DFT results

Calculations on the band of the symmetric Si-C stretch of CH3 bonded to Si (mixed with the symmetric Si-O stretch of O bonded to two Si; one mode per cell) at the reacting site before the step O-SiMe3* + SiH2(NEt2)2 → O-SiH2(NEt2)* + SiMe3(NEt2) (earlier: SiMe3(NMe2) binds at O-H and loses NMe2 as HNMe2) on OH-terminated α-cristobalite SiO$_2$(101) with 4.9 single Si-OH groups per nm² (in-plane cell area of 1.6 nm²) with rev-vdW-DF2 (remark: not checked against measurements; less sure, as it couples to atoms that were held) yield an infrared intensity (per cell, field normal to the surface) of 5.1 km/mol.